Computed values

According to PBEsol ΔSCF on HSE06 geometries, a Si atom (bonded to 1 H at 1.83 Å and 4 C at 1.89 to 1.94 Å; bonded to the added H; 3.8 Å into the 4H-SiC from the interface) at interstitial H (charge -1; 3.7 Å into the 4H-SiC from the interface) in a stack of nitrided SiO2 layer on (11-20)-oriented 4H-SiC (remark: atoms' shifts narrowly missed their lab check; one small model of the interface; the frozen core made Si's shifts 12% too large in test molecules) has a Si 2p XPS chemical shift from the mean binding energy in the defect-free 4H-SiC interior of -0.52 eV, an initial-state term of the Si 2p XPS chemical shift, measured from the mean peak position within the 4H-SiC of the defect-free model of -0.50 eV and a screening contribution to the Si 2p binding-energy shift, referenced to the average peak position inside the 4H-SiC without the defect of -0.02 eV.